Simulation summary

In-Ga-O in the amorphous phase (In:Ga at. ratio 1:1), O atom (bonded to 2 In and 1 Ga; 2.74 Å from the defect) at an O vacancy (charge +2; the missing O was bonded to 1 In and 2 Ga; nearest metals Ga at 1.8 Å, Ga at 2.3 Å, In at 2.5 Å, In at 3.1 Å and In at 3.4 Å) by HSE06 on r²SCAN geometries (remark: such values missed their lab check; a learned potential made the glass) → ¹⁷O quadrupolar coupling constant C_Q 5.19 MHz
α-Al2O3 (R-3c), N on O's site next to Zr on Al's site, charge -1, C1 symmetry, local vibrational mode: the only one by RPBE at r²SCAN's lattice (remark: its lab check passed, but had no case like this; may lie within the host's longitudinal optical band) → harmonic frequency 913 cm-1
RuSi (Pm-3m), Mo migration by the interstitial mechanism by r2SCAN meta-GGA (remark: not checked against measurements) → E_int − E_min, with E_int for the true interstitial and E_min for the lowest-energy form, on a host site 0.84 eV
splitting of W(CH2)(CH3)5* into co-products W(CH3)5* and CH2* on the (110) face of tungsten by r²SCAN+rVV10//rev-vdW-DF2 (remark: this method puts whole depositions too far uphill) → energy of reaction with all species adsorbed separately -1.58 eV